DFT results

Calculations on silicon carbide (P3m1, #156) with GFN1-xTB (tight binding) (remark: doubtful: it relaxed to a cell whose proportions differ from the given one's by over 8%) yield a density of electronic states g(E) within roughly 0.4 eV on either side of the Fermi level of 0.164 states/eV per atom.
Calculations on Pt7NiGe3Si5 (Pm) (-1.2% biaxial strain in the (001) plane) with PBE yield a density of electronic states g(E) within roughly 0.4 eV on either side of the Fermi level of 0.288 states/eV per atom.